formula  symmetry  case  method  remark  result
VMoZn6  P4/mmm, no. 123  under biaxial strain of +2.4% in the (100) plane  PBEsol  -  unit-cell edge length c 7.753 angstrom; mass per unit volume 8.116 g cm⁻³; ⟨d_NN⟩ 2.655 angstrom; minimum first-shell distance around V 2.649 angstrom; d_max from V to its first coordination shell 2.715 angstrom; strain along the (100) plane normal -2.264 %
InGa4Sb5  R3m, no. 160  under biaxial strain of -2% in the (0001) plane  PBEsol  -  unit-cell edge length c 54.27 angstrom; mass per unit volume 5.763 g cm⁻³; ⟨d_NN⟩ 2.644 angstrom; minimum first-shell distance around Ga 2.634 angstrom; d_max from Ga to its first coordination shell 2.646 angstrom; strain along the (0001) plane normal 1.042 %
WMoTe4  Pmn21  +1% biaxial strain in the (001) plane  PBE+D3(BJ)  doubtful: the cells may differ in a second way, such as a distortion that only some of them made, so their differences needn't come from the stated change  unit-cell edge length c 13.26 angstrom; mass per unit volume 8.842 g cm⁻³; strain along the (001) plane normal -0.962 %
BaSrNb2O6  P4/mmm, no. 123  under biaxial strain of +1% in the (100) plane  PBE  -  unit-cell edge length c 8.251 angstrom; mass per unit volume 6.045 g cm⁻³; ⟨d_NN⟩ 2.217 angstrom; minimum first-shell distance around O 2.031 angstrom; d_max from O to its first coordination shell 2.094 angstrom; strain along the (100) plane normal -0.495 %
Y2InGaO6  P-6m2  -0.5% biaxial strain in the (10-10) plane  PBEsol  -  unit-cell edge length c 11.75 angstrom; mass per unit volume 5.803 g cm⁻³; ⟨d_NN⟩ 2.054 angstrom; minimum first-shell distance around In 2.073 angstrom; d_max from In to its first coordination shell 2.117 angstrom; strain along the (10-10) plane normal 0.522 %
Fe3Co  R-3m, no. 166  uniaxial [11-20] strain of +1%  PBE  -  unit-cell edge length c 24.20 angstrom; mass per unit volume 8.671 g cm⁻³; ⟨d_NN⟩ 2.466 angstrom; minimum first-shell distance around Co 2.484 angstrom; d_max from Co to its first coordination shell 2.508 angstrom; mean transverse strain ε_trans -0.213 %
Ba3TiO5  I4/mcm, no. 140  -  LDA  -  unit-cell edge length c 11.72 angstrom; mass per unit volume 6.036 g cm⁻³; ⟨d_NN⟩ 2.190 angstrom
WMoO6  P4mm, no. 99  uniaxial [100] strain of +1.6%  PBE  -  unit-cell edge length c 4.079 angstrom; mass per unit volume 5.371 g cm⁻³; ⟨d_NN⟩ 1.820 angstrom; minimum first-shell distance around O 1.711 angstrom; d_max from O to its first coordination shell 1.913 angstrom; mean transverse strain ε_trans -0.689 %